Calculated properties

HISS run on a Ga dangling bond (backed by two As and one O) near the interface of Al2O3 on cation-terminated In0.5Ga0.5As(001), 0.5 Å into the In0.5Ga0.5As from interface 2, the lower cation-terminated (001) face of In0.5Ga0.5As against Al2O3, total charge 0, reaction: Ga• + HCl → Ga-Cl + H (remark: one path at one site in one model; the dangling bond's spin starts on another atom; the released atom ends up bonded, not free; not checked against measurements) finished: energy of the initial state with respect to the neutral dangling bond plus free HCl = 0.19 eV, E_TS relative to neutral DB + HCl(g) = 0.35 eV, reaction energy at infinite separation of reactants and products = 0.48 eV
HISS run on a Si dangling bond (backed by two O and one Si) near the interface of SiO2 on Si(001) (model 2), 0.9 Å into the amorphous SiO2 from interface 1, total charge 0, reaction: Si• + HCl → Si-Cl + H (remark: one path at one site in one model; not checked against measurements) finished: energy of the initial state with respect to the neutral dangling bond plus free HCl = 0.01 eV, FS energy referenced to the separated reactants, neutral dangling bond and gas-phase HCl = 0.18 eV, reaction energy at infinite separation of reactants and products = 0.16 eV
HISS run on Ga DB backed by three N atoms near the Al₀.₂₅Ga₀.₇₅N(0001)/Al₂O₃ interface, 0.9 Å into the Al0.25Ga0.75N from interface 1, the Ga face, (0001), of Al0.25Ga0.75N against Al2O3, total charge 0, reaction: Ga• + HCl → Ga-Cl + H (remark: one path at one site in one model; not checked against measurements) finished: energy of the initial state with respect to the neutral dangling bond plus free HCl = 2.24 eV, E_TS relative to neutral DB + HCl(g) = 2.30 eV, FS energy referenced to the separated reactants, neutral dangling bond and gas-phase HCl = 1.68 eV, reaction energy at infinite separation of reactants and products = 1.41 eV
LC-ωPBE run on SiO₂ on Si₀.₇₅Ge₀.₂₅(001) with the in-plane lattice parameter of the Si₀.₇₅Ge₀.₂₅ fixed to that of Si, Si dangling bond (backed by two Si and one Ge, a model of the Pb1 centre) near the interface, 1.0 Å into the Si0.75Ge0.25 from interface 1, total charge 0, reaction: Si• + HCl → Si-Cl + H (remark: one path at one site in one model; not checked against measurements) finished: energy of the initial state with respect to the neutral dangling bond plus free HCl = 0.22 eV, FS energy referenced to the separated reactants, neutral dangling bond and gas-phase HCl = 1.43 eV, reaction energy at infinite separation of reactants and products = 1.40 eV